DFT results

Formula	System	Theory	Remark	Core-level W 4f7/2 binding energy (from the Fermi level, calibrated to one measured line) [eV]	Core-level W 4f7/2 binding-energy shift (relative to the substrate's own line) [eV]	Initial-state part of the W 4f7/2 shift (relative to the substrate's own line) [eV]	Final-state (screening) part of the W 4f7/2 shift (relative to the substrate's own line) [eV]
bare W(110)	surface W atom (bonded to H and 10 W, and to C of the adsorbate; level with the adsorbate-free surface's top heavy atom; one of 2 alike) beside intact adsorbed MgCp2, coverage 0.88 per nm²	r²SCAN ΔSCF on r²SCAN+rVV10 geometries	its lab check passed, but had no case like this; partly dissociated, with a bond stretched by over 18%	31.08	-0.31	-0.18	-0.13